Computed values

DFT-LDA run on Zn2CdInGa2 [P4mm] (remark: doubtful: it includes the strain energy of another functional's geometry) finished: alloy formation enthalpy from the P4/nmm parent compounds ZnInGa and ZnCdGa = 2.316 meV/atom